First-principles data

## polar o-phase (Pca21) Hf0.5Zr0.5O2 (111) film with 10 layers of metal ions and vacuum on both sides, spontaneous polarization along c, Hf/Zr/Hf/Zr plane sequence, 1 OH⁻/45 Å² added to the + face, 1 H⁺/45 Å² to the − face
r2SCAN+rVV10 results
remark: not checked against measurements
mean bond length of O bound to 2 cations (at the polarization's negative face): 2.00 Å
mean Bader charge of O bound to 2 cations (at the polarization's negative face): -1.27 e
mean bond length of O bound to 3 cations (at the polarization's negative face): 2.15 Å
mean Bader charge of O bound to 3 cations (at the polarization's negative face): -1.34 e
mean bond length of O bound to 4 cations (at the polarization's negative face): 2.18 Å
mean Bader charge of O bound to 4 cations (at the polarization's negative face): -1.33 e

## isolated slab of 12 cation layers cut parallel to the (010) plane of β-Ga2O3 (space group C2/m), indices based on a 12.2 × 3.0 × 5.8 Å unit cell, bare surfaces
r2SCAN+rVV10 results
remark: not checked against measurements
mean bond length of O bound to 2 cations (at the surface): 1.83 Å
mean Bader charge of O bound to 2 cations (at the surface): -1.19 e
mean bond length of O bound to 3 cations (at the surface): 1.94 Å
mean Bader charge of O bound to 3 cations (at the surface): -1.27 e